Simulation summary

V2MoCr in #225; r²SCAN; lowest zone-center optical phonon frequency (negative if imaginary): 242.2 cm-1